Computed values

According to PBE, tetragonal BaHfFe2Si2 in P4mm, tetragonal (under biaxial strain of +1.6% in the (100) plane, other dimensions fixed) has a mean NN distance of 2.542 Å, a shortest Fe–neighbor distance in the first coordination shell of 2.314 Å and a longest center-to-vertex distance in the Fe coordination polyhedron of 2.823 Å.
According to rev-vdW-DF2, trigonal CuGeSb2S5 in P3m1, trigonal (under biaxial strain of +1% in the (0001) plane, other dimensions fixed) has a mean NN distance of 2.626 Å, a shortest S–neighbor distance in the first coordination shell of 2.516 Å and a longest center-to-vertex distance in the S coordination polyhedron of 2.887 Å.
According to PBE, orthorhombic Cu6SnGe in Pmm2, orthorhombic (uniaxial ε_[010] = +1.6%, ε⊥ = 0) has a mean NN distance of 2.639 Å, a shortest Ge–neighbor distance in the first coordination shell of 2.637 Å and a longest center-to-vertex distance in the Ge coordination polyhedron of 2.818 Å.
According to r²SCAN, monoclinic Ga3P2Sb in P2/m, monoclinic (at the lattice parameters of Ga3As2Sb) has a mean NN distance of 2.631 Å and a ⟨d⟩ from the P site to its 6 NNs of 2.695 Å.
According to PBE, rhombohedral AgCrSe2 in R3m, rhombohedral (under biaxial strain of +1% in the (0001) plane, other dimensions fixed) has a mean NN distance of 2.563 Å, a shortest Cr–neighbor distance in the first coordination shell of 2.544 Å and a longest center-to-vertex distance in the Cr coordination polyhedron of 2.599 Å.
According to PBE, rhombohedral RuCo2PtSi8 in R3m, rhombohedral (under biaxial strain of -3% in the (0001) plane, other dimensions fixed) has a mean NN distance of 2.300 Å, a shortest Co–neighbor distance in the first coordination shell of 2.206 Å and a longest center-to-vertex distance in the Co coordination polyhedron of 2.306 Å.
At the PBEsol level, KNbO3 in Pm-3m (+2.25% shear strain between [001] and [110]) shows a mean NN distance of 2.152 Å, a shortest K–neighbor distance in the first coordination shell of 2.794 Å and a longest center-to-vertex distance in the K coordination polyhedron of 2.839 Å.
According to PBE, an atomically thin sheet of InGaTe2 has a mean NN distance of 2.725 Å, a thickness t measured between outermost atomic centres of 5.330 Å, an a of 4.255 Å and a ⟨d⟩ from the Te site to its 3 NNs of 2.800 Å.
According to PBEsol, AgCuAl in P3m1 (+2.25% shear strain between [1-100] and [11-20]) has a mean NN distance of 2.590 Å, a shortest Cu–neighbor distance in the first coordination shell of 2.528 Å and a longest center-to-vertex distance in the Cu coordination polyhedron of 2.835 Å.
According to PBE, monoclinic IrPt3Si4 in Pm, monoclinic (+1.5% shear, axes [001] and [010]) has a mean NN distance of 2.424 Å, a shortest Pt–neighbor distance in the first coordination shell of 2.414 Å and a longest center-to-vertex distance in the Pt coordination polyhedron of 2.981 Å.
According to PBEsol, an atomically thin sheet of CaCl2 (+1.5% in-plane uniaxial strain perpendicular to the shortest lattice vector) has a mean NN distance of 2.725 Å, a thickness t measured between outermost atomic centres of 2.758 Å, a shortest Cl–neighbor distance in the first coordination shell of 2.725 Å, a longest center-to-vertex distance in the Cl coordination polyhedron of 2.740 Å and a resulting in-plane strain in the transverse direction of -0.311 %.
According to PBE, GaAl3P2N6 in P3m1 (on the lattice of GaAl3B2N6) has a mean NN distance of 1.785 Å and an average P-site bond length (first coordination sphere) of 1.666 Å.
At the rVV10 level, trigonal Co2Au3In3 in P3m1, trigonal (uniaxial ε_[0001] = +3%, ε⊥ = 0) shows a mean NN distance of 2.670 Å, a shortest Au–neighbor distance in the first coordination shell of 2.489 Å and a longest center-to-vertex distance in the Au coordination polyhedron of 3.082 Å.
At the PBE level, trigonal ZrSiC2 in P3m1, trigonal (uniaxial ε_[1-100] = +3%, ε⊥ = 0) shows a mean NN distance of 2.001 Å, a shortest Si–neighbor distance in the first coordination shell of 1.865 Å and a longest center-to-vertex distance in the Si coordination polyhedron of 2.073 Å.
At the PBEsol level, an atomically thin sheet of SnI2 (at the lattice parameters of PbI2) shows a mean NN distance of 3.175 Å, a thickness t measured between outermost atomic centres of 3.593 Å and a ⟨d⟩ from the Sn site to its 6 NNs of 3.175 Å.
According to PBE, monoclinic TiHfGe2Si2 in C2, monoclinic (at the lattice parameters of TiTaGe2Si2) has a mean NN distance of 2.599 Å and a ⟨d⟩ from the Hf site to its 10 NNs of 2.757 Å.
According to PBE, a sheet of ZrSnSe4 has a mean NN distance of 2.715 Å, a thickness t measured between outermost atomic centres of 3.202 Å, an a of 3.787 Å, a lattice parameter b of 6.780 Å and a ⟨d⟩ from the Se site to its 3 NNs of 2.737 Å.
According to PBE, tetragonal Sr2HfZrO6 in P4/mcc, tetragonal (under biaxial strain of +1.5% in the (001) plane, other dimensions fixed) has a mean NN distance of 2.218 Å, a shortest Zr–neighbor distance in the first coordination shell of 2.093 Å and a longest center-to-vertex distance in the Zr coordination polyhedron of 2.132 Å.
According to PBEsol, α-WO3 in P4/ncc, tetragonal (uniaxial ε_[110] = +3%, ε⊥ = 0) has a mean NN distance of 1.840 Å, a shortest O–neighbor distance in the first coordination shell of 1.773 Å and a longest center-to-vertex distance in the O coordination polyhedron of 1.935 Å.
At the PBEsol level, B20 CoSi in P213 (+2.4% biaxial strain in the (111) plane, other dimensions held) shows a mean NN distance of 2.324 Å, a shortest Si–neighbor distance in the first coordination shell of 2.296 Å and a longest center-to-vertex distance in the Si coordination polyhedron of 2.786 Å.
At the r²SCAN level, anti-Ruddlesden-Popper Ca4P2O (at the lattice parameters of Ca4As2O) shows a mean NN distance of 2.577 Å and a ⟨d⟩ from the P site to its 9 NNs of 3.152 Å.
According to PBEsol, monoclinic SnWO5 in Pm, monoclinic (uniaxial ε_[100] = +2.4%, ε⊥ = 0) has a mean NN distance of 1.898 Å, a shortest Sn–neighbor distance in the first coordination shell of 1.953 Å and a longest center-to-vertex distance in the Sn coordination polyhedron of 2.239 Å.
According to r²SCAN, tetragonal Sr2BiNbO6 in I4/m, tetragonal (at the lattice parameters of Ba2BiNbO6) has a mean NN distance of 2.179 Å and a ⟨d⟩ from the Sr site to its 8 NNs of 2.849 Å.
At the PBEsol level, cubic SrTiO3 in Pm-3m (on the lattice of BaTiO3) shows a mean NN distance of 2.157 Å and a ⟨d⟩ from the Sr site to its 12 NNs of 2.817 Å.
According to PBEsol, orthorhombic Fe2Co2PtNi in Amm2, orthorhombic (under biaxial strain of +2.4% in the (010) plane, other dimensions fixed) has a mean NN distance of 2.555 Å, a shortest Fe–neighbor distance in the first coordination shell of 2.547 Å and a longest center-to-vertex distance in the Fe coordination polyhedron of 2.603 Å.
At the PBEsol level, trigonal InAlN2 in P3m1, trigonal (at the lattice parameters of GaAlN2) shows a mean NN distance of 1.873 Å and a ⟨d⟩ from the In site to its 4 NNs of 2.004 Å.
According to PBE, rhombohedral InAlAsSb in R3m, rhombohedral (uniaxial ε_[0001] = -1.5%, ε⊥ = 0) has a mean NN distance of 2.571 Å, a shortest Sb–neighbor distance in the first coordination shell of 2.682 Å and a longest center-to-vertex distance in the Sb coordination polyhedron of 2.839 Å.
According to PBEsol, mikasaite (Fe2S3O12) (under biaxial strain of +2% in the (0001) plane, other dimensions fixed) has a mean NN distance of 1.541 Å, a shortest O–neighbor distance in the first coordination shell of 1.477 Å and a longest center-to-vertex distance in the O coordination polyhedron of 1.483 Å.
According to PBE, rhombohedral NaBiH6 in R-3, rhombohedral (under biaxial strain of +1.5% in the (0001) plane, other dimensions fixed) has a mean NN distance of 1.961 Å, a shortest Bi–neighbor distance in the first coordination shell of 1.913 Å and a longest center-to-vertex distance in the Bi coordination polyhedron of 1.913 Å.
At the PBE level, cubic FeCo in Pm-3m, cubic (at the lattice parameters of FePd) shows a mean NN distance of 2.640 Å and a ⟨d⟩ from the Co site to its 8 NNs of 2.640 Å.
According to PBE, trigonal MgCd3Zn2S6 in P3m1, trigonal (under biaxial strain of +2% in the (0001) plane, other dimensions fixed) has a mean NN distance of 2.465 Å, a shortest Zn–neighbor distance in the first coordination shell of 2.368 Å and a longest center-to-vertex distance in the Zn coordination polyhedron of 2.482 Å.
According to PBEsol, orthorhombic CdSnS2 in Pmm2, orthorhombic (at the lattice parameters of PbSnS2) has a mean NN distance of 2.705 Å and a ⟨d⟩ from the Cd site to its 6 NNs of 2.940 Å.